{"formula": "amorphous As2Se3", "case": "reaction Se-Se + H2 → Se-H + H-Se of one molecule with one Se-Se bond, at one 2.37 Å bond picked for a low transition state, with the attacked Se bonded to 1 Se and 1 As, and the leaving Se to 1 Se and 1 As at an angle of 86° to the bond, in the product", "xc": "r2SCAN+rVV10", "remark": "a learned potential made the glass", "separation between the attacked Se and the departing Se [Å]": 3.12, "separation between the Se under attack and the incoming molecule's attacking H [Å]": 1.48, "distance d(H–H) between the molecule's attacking atom and the atom being transferred [Å]": 4.50, "distance between the leaving Se and the transferred H [Å]": 1.49}
{"formula": "GeSe2 in the amorphous state", "case": "reaction Se-Se + H2S → Se-SH + H-Se of one molecule with one Se-Se bond, at one 2.36 Å bond picked as typical, with the attacked Se bonded to 1 Ge and 1 Se, and the leaving Se to 1 Se and 1 Ge at an angle of 101° to the bond, with the molecule beside it, before it reacts", "xc": "r2SCAN+rVV10", "remark": "a learned potential made the glass", "separation between the attacked Se and the departing Se [Å]": 2.35, "separation between the Se under attack and the incoming molecule's S [Å]": 4.05, "interatomic distance between the reacting molecule's S and the migrating H [Å]": 1.35, "distance between the leaving Se and the transferred H [Å]": 4.89}